Simulation summary

HSE06-D3//r2SCAN+rVV10 run on Ti(C5Me5)(OMe)3 adsorbed on α-cristobalite SiO2(101) with 4.9 single silanols per nm², coverage 0.61 per nm², intact (remark: the same calculation in r2SCAN+rVV10 missed its lab check) finished: E_ad (negative values indicate attraction to the surface) = -1.33 eV
optB86b-vdW on r2SCAN geometries run on HfC (Fm-3m), Cu migration by the vacancy mechanism, on Hf's site, paired with a vacancy of Hf (remark: not checked against measurements; a lower path may be missing; activation energies built on it missed their lab check) finished: activation energy for migration in three dimensions = 5.01 eV, maximum saddle-point energy of the dopant-moving jumps, with the lowest dopant–vacancy pair as zero = 4.04 eV
r2SCAN-D4//ωB97X-D3(BJ) run on gas-phase dissociative ionization e⁻ + EtCOMe → CH3CH2C(O)CH2⁺ (rearranged) + H + 2 e⁻, parent molecule: 2-butanone finished: thermochemical threshold E_th(0 K) = 10.69 eV
r2SCAN+rVV10 on rescaled r2SCAN geometries run on Ni2Al3 (P-3m1), O interstitial, most stable site, O next to 4 Al, host Ni displaced off the lattice sites, O taken from H2O with release of H2 (remark: not checked against measurements) finished: solution energy E_sol excluding zero-point energy = -0.21 eV, dissolution energy with r2SCAN zero-point correction = -0.45 eV
rev-vdW-DF2//r2SCAN+rVV10 run on AlMe3 adsorbed on Si(100)-(2×1), with one OH and one H on each dimer, and every OH on the same side of the row, coverage 0.85 per nm², intact (remark: not checked against measurements; counts from the monomer, though the vapour can be largely dimers; at best metastable, as a reacted form is lower in r2SCAN+rVV10) finished: E_ad (negative values indicate attraction to the surface) = -1.15 eV
B2GP-PLYP-D3(BJ)//ωB97X-D3(BJ) run on gas-phase dissociative ionization e⁻ + SnMe2(NMe2) → SnMe(NMe2) + CH3⁺ + 2 e⁻ (remark: not checked against measurements) finished: thermochemical threshold E_th(0 K) = 10.88 eV
harmonic transition-state theory on r2SCAN+rVV10//rev-vdW-DF2 run on CHCHO* → HCO* + CH* on Co(0001) (remark: the same calculation in rev-vdW-DF2 missed its lab check on barriers) finished: log10 of the rate constant of the forward reaction in s⁻¹ at 200 °C = 2.2, log10 of the rate constant of the forward reaction in s⁻¹ at 300 °C = 4.1, log10 of the rate constant of the forward reaction in s⁻¹ at 400 °C = 5.4, common logarithm of the rate constant of the back reaction in s⁻¹ per site, at 300 °C and unit coverages = 10.8
HSE06 on r2SCAN geometries run on InGaZnO4 in a low-density amorphous state at 5.24 g/cm³, O atom (bonded to 3 In at 2.09 to 2.14 Å), undefected host, quenched structure no. 5 (remark: such values missed their lab check; a learned potential made the glass) finished: ¹⁷O quadrupole coupling constant (C_Q) = 6.63 MHz